First-principles data

Compound; Theory; Remark; Result
a-Ge0.3Te0.37S0.33; r²SCAN with HSE06's shift; a learned potential made the glass; RI at 1550 nm 3.269
amorphous Ti62La30Ge8 oxide; r²SCAN with HSE06's shift; a learned potential made the glass; "calculated optical band gap E_g from the Tauc plot 4.30 eV; RI at 633 nm 2.189"
a-Si0.3N0.14O0.1H0.46 (mass density 1.978 g cm⁻³); r²SCAN+rVV10; a learned potential made the glass; "elastic modulus 44.9 GPa; average bond length d_avg 1.754 Å; formation energy per atom -0.697 eV/atom; p 3.5 GPa"
a-Ge0.4As0.25Se0.35; r²SCAN with HSE06's shift; a learned potential made the glass; RI at 1550 nm 3.781
amorphous Ge14Te50Se36; r²SCAN+rVV10; a learned potential made the glass; "volumetric mass density 5.049 g cm⁻³; elastic modulus 17.4 GPa; ⟨CN⟩ 2.38; average bond length d_avg 2.587 Å; formation energy per atom -0.00772 eV/atom"
a-Ga0.15Ge0.34S0.51; r²SCAN+D3; a learned potential made the glass; formation energy per atom -0.340 eV/atom
a-Ga0.2Ge0.3Sb0.12Te0.38; r²SCAN+rVV10; a learned potential made the glass; "volumetric mass density 5.479 g cm⁻³; elastic modulus 38.6 GPa; ⟨CN⟩ 3.35; average bond length d_avg 2.652 Å; formation energy per atom -0.0491 eV/atom"
amorphous Cu73Zr16Ni11; r²SCAN; a learned potential made the glass; "volumetric mass density 8.434 g cm⁻³; average bond length d_avg 2.641 Å; formation energy per atom -0.0577 eV/atom"